When interstitial O at a high-Σ asymmetric grain boundary in bcc Mo (Σ75, (3 -4 0)/(2 -11 10), 52.2°) (site ranked 73 of 142 from the most stable by a learned potential, 0.67 solute atoms per nm²) is calculated with PBEsol + Landauer transport (remark: the same calculation in r2SCAN missed its lab check on pure metals' clean boundaries), the impurity-induced excess boundary resistance (resistance × area) is 0.047 fΩ m², the resistance–area product (RA) is 0.953 fΩ m², the 1 − T̄ for electrons incident from the (3 -4 0) grain (T̄ = mean transmission probability) is 54.0 %, the 1 − T̄ for electrons incident from the (2 -11 10) grain (T̄ = mean transmission probability) is 53.3 % and the G/A (Landauer) is 0.5632 ×10¹⁵ S/m².

We ran r2SCAN + Landauer transport on N_i at the fcc Cu asymmetric Σ75 (3 -4 0)/(2 -11 10) GB (52.2° misorientation) (site ranked 30 of 90 from the most stable by a learned potential, 1.04 solute atoms per nm²) (remark: this method missed its lab check on pure metals' clean boundaries) and found that its impurity-induced excess boundary resistance (resistance × area) is 0.122 fΩ m², its resistance–area product (RA) is 0.318 fΩ m², its mean reflection coefficient for electrons is 27.1 % and its G/A (Landauer) is 0.8517 ×10¹⁵ S/m².

We ran PBEsol + Landauer transport on the hcp Ru (10-11)[1-210] symmetrical tilt grain boundary containing N (interstitial, 1.52 solute atoms per nm²) (remark: the same calculation in r2SCAN missed its lab check on pure metals' clean boundaries) and found that its impurity-induced excess boundary resistance (resistance × area) is 0.134 fΩ m², its resistance–area product (RA) is 0.418 fΩ m², its mean reflection coefficient for electrons is 40.3 % and its G/A (Landauer) is 0.9651 ×10¹⁵ S/m².